First-principles data

We ran HSE06 on a (110) film of TiNb (about 14 Å thick) and found that its calculated energy gap is 0.00 eV.